Computed values

Al2PAs [P-4m2], on the lattice of Ga2PAs
functional: MACE-MPA-0 (machine-learned potential)
bulk modulus: 88 GPa

ordered Cs0.5Na0.5Au [P4/mmm]
functional: PET-OMat-S (machine-learned potential)
bulk modulus: 16 GPa

Mg5 S1 Se5 Zn1 [Pm]
functional: PET-OMat-S (machine-learned potential)
bulk modulus: 47 GPa

Br1 Ca2 Cl1 H2 [P4mm]
functional: optB88-vdW
bulk modulus: 39 GPa

ordered Zr0.5Hf0.5Si0.5Ge0.5 [Pm]
functional: PET-MAD-S 1.6 (machine-learned potential)
bulk modulus: 129 GPa

Co1 Fe4 Pt5 [P4/mmm]
functional: EAM (force field)
bulk modulus: 217 GPa

ordered Ga0.125Al0.875P [R3m]
functional: PET-MAD-S 1.6+D3(BJ) (machine-learned potential)
bulk modulus: 82 GPa

Fe1 O1 [Fm-3m]
functional: PBEsol
bulk modulus: 211 GPa
experiment: bulk modulus = 153 GPa (wustite, isothermal)